Simulation summary

diamond-cubic Ge (space group Fd-3m), P on Ge's site next to Sn on Ge's site, at the measured lattice, charge +1, atom: Ge with 1 P at 2.41 Å and 3 Ge at 2.45 to 2.47 Å, 2.4 Å from the defect by PBEsol ΔSCF on r2SCAN geometries (remark: such values missed their lab check; one k-point can split like atoms by about 0.3 eV) => core-level Ge 2p binding-energy shift (relative to the perfect crystal) 0.54 eV
fully strained Si0.5Ge0.5 on Si(001), Ge atom (bonded to 2 Si at 2.40 to 2.55 Å and 1 Ge at 2.46 Å; 2.0 Å from the defect's centre; 6.3 Å into the Si0.5Ge0.5 from the interface) at a Ge vacancy (charge 0; 4.9 Å into the Si0.5Ge0.5 from the interface) in a stack by PBEsol ΔSCF on HSE06 geometries (remark: atoms' shifts narrowly missed their lab check; one small model of the interface) => core-level Ge 2p binding-energy shift (relative to the mean line inside the Si0.5Ge0.5 without the defect) -0.19 eV, initial-state part of the Ge 2p shift (relative to the mean line inside the Si0.5Ge0.5 without the defect) 0.04 eV, final-state (screening) part of the Ge 2p shift (relative to the mean line inside the Si0.5Ge0.5 without the defect) -0.23 eV
GeO2-covered Ge(001), Ge atom (bonded to 1 O at 1.82 Å and 2 Ge at 2.44 to 2.47 Å; 2.0 Å from the defect's centre; 0.8 Å into the Ge from the interface) at interstitial H (charge -1; 1.0 Å into the amorphous GeO2 from the interface) in a stack by HSE06 ΔSCF (remark: atoms' shifts narrowly missed their lab check; one small model of the interface; includes a wider rearrangement of the stack; atoms move off their sites; the H stays a proton, with its electrons on the stack's own atoms) => core-level Ge 2p binding-energy shift (relative to the mean line inside the Ge without the defect) -0.89 eV
relaxed-Si0.75Ge0.25(001)/SiO2 heterostructure, Ge atom (bonded to 2 Si at 2.40 to 2.45 Å and 1 Ge at 2.48 Å; 0.0 Å from the defect's centre; 1.0 Å into the Si0.75Ge0.25 from the interface) at a Ge dangling bond (backed by two Si and one Ge) (charge -1; 1.0 Å into the Si0.75Ge0.25 from the interface) in a stack by r2SCAN ΔSCF on HSE06 geometries (remark: atoms' shifts narrowly missed their lab check; one small model of the interface; the alloy is an ordered stand-in) => core-level Ge 2p binding-energy shift (relative to the same atom without the defect) -1.33 eV